r2SCAN+rVV10 run on CaGeSe2 (P4/mmm) finished: calculated Eg = 0.5 eV
r2SCAN meta-GGA run on Ca2Al3 (R-3m) finished: calculated Eg = 0.0 eV